DFT results

We ran PW91 on a niobium atom occupying a tungsten lattice site (NbW) (site 2 of 2) in MgZnW2O8 (P2) (site fraction 1/4) and found that its net spin magnetic moment per cell is 1 μB and its maximum spin magnetic moment on a single atom is 0.150 μB.
We ran MACE-MPA-0 (machine-learned potential) on YTi2S4I (P4/mmm) (remark: doubtful: it relaxed to a cell whose proportions differ from the given one's by over 8%) and found that its elastic modulus C44 is 6.70 GPa.